Computed values

DFT (r2SCAN) predicts that trigonal FrKNaBi in P-3m1 (remark: doubtful: the gap is so narrow that the bands may be inverted) has an electron effective mass of 0.08 m_0. DFT (PBEsol) gives rhombohedral CdHg2Zn2S5 in R3m (at 8 GPa) an electron effective mass of 0.08 m_0. DFT (r2SCAN) predicts that tetragonal CaTiO3 in I4/m has an electron effective mass of 2.37 m_0. r2SCAN+D3(BJ)-ATM predicts that C8H12O4 in P-1 (at 4 GPa) has an electron effective mass of 3.35 m_0. DFT (r2SCAN) gives monoclinic ThZrTiO6 in Cm (+1.6% uniaxial strain along [100], other dimensions held) (remark: doubtful) an electron effective mass of 3.93 m_0. EV93 gives monoclinic AgTeO3 in P21/m an electron effective mass of 4.06 m_0. DFT (PBEsol) predicts that rhombohedral LaCdPS in R-3m has an electron effective mass of 0.18 m_0. mBJ gives tetragonal PbAl2ZrO6 in P4/mmm (remark: doubtful) an electron effective mass of 0.92 m_0. DFT (PBEsol) predicts that trigonal SrRhO6Cl in P312 (remark: doubtful) has an electron effective mass of 2.01 m_0. DFT-LDA gives monoclinic CaP4 in P21/c (remark: doubtful: the gap is so narrow that the bands may be inverted) an electron effective mass of 0.73 m_0. DFT-LDA predicts that Ca2BiI in R-3m (on the lattice of Sr2BiI) has an electron effective mass of 0.16 m_0. WC gives orthorhombic Mg8SeTe7 in Fmm2 (-0.75% biaxial strain in the (100) plane) an electron effective mass of 0.17 m_0.